DFT results

Formula; Space group; Theory; Bulk modulus B0 [GPa]
AlInSi2Sr3; Imm2, orthorhombic; PET-MAD-S 1.6 (machine-learned potential); 45
CRu6Ti2; Fm-3m, cubic; MACE-MPA-0 (machine-learned potential); 259